Computed values

With HSE06 on r2SCAN geometries, we obtain for an O atom (bonded to 1 In and 2 Ga at 1.89 to 2.07 Å) in amorphous InGaZnO4 of low density (5.53 g/cm³) (defect-free, quenched sample 6) (remark: such values missed their lab check; a learned potential made the glass) a quadrupole coupling C_Q of ¹⁷O of 6.33 MHz. Calculations on an O atom (bonded to 2 In and 2 Ga at 1.86 to 2.49 Å) in amorphous InGaO_x (In/Ga = 2/1) (quenched structure 1, no defects) with HSE06 on r2SCAN geometries (remark: such values missed their lab check; a learned potential made the glass; the sign means little, as η is near 1) yield a quadrupole coupling C_Q of ¹⁷O of 4.26 MHz. Calculations on an O atom (bonded to 1 In and 2 Ga at 1.80 to 2.05 Å) in amorphous In-Ga oxide (In:Ga = 1:1) (defect-free, quenched sample 1) with r2SCAN with semicore states (remark: such values missed their lab check; a learned potential made the glass) yield a quadrupole coupling C_Q of ¹⁷O of 5.74 MHz.